- Nb2MnFe2Al in Cmcm: rev-vdW-DF2 (remark: doubtful: it includes the strain energy of another functional's geometry) energy of mixing ΔE_mix (reference states: Nb2Mn3Al and Nb2Fe3Al, both in space group P63/mmc) -13.49 meV per atom